HSE gives HfRhP (Pnma) a volume of 14.8 Å³ per atom.
GGA-PBEsol gives CdCu7O8 (P3m1) ((0001)-plane biaxial strain: -1.5%) a volume of 11.4 Å³ per atom.
MS2 gives a freestanding sheet of ZrS2 an electron effective mass of 0.54 electron masses.
SevenNet-0 (machine-learned potential) predicts that Ba2HfBiO6 (P-1) (remark: doubtful) has a volume of 16.1 Å³ per atom.
LDA predicts that Sc3Te2Se2 (C2/m) (remark: doubtful: it includes the strain energy of another functional's geometry) has a formation energy of -1.51 eV per atom.
r²SCAN gives NdRh6Ge4 (P-6m2) (P = 4 GPa) a volume of 15.3 Å³ per atom.
r²SCAN gives Mg2MoO5 (Cmcm) a lattice constant a of 3.827 Å, a lattice constant b of 9.966 Å, a lattice constant c of 9.904 Å, a density of 3.949 g/cm³, a mean distance to the nearest neighbour of 1.926 Å and a shortest distance from Mg to its first shell of neighbours of 2.004 Å.
r²SCAN predicts that LaCl3 (P63/mmc) has a volume of 24.5 Å³ per atom.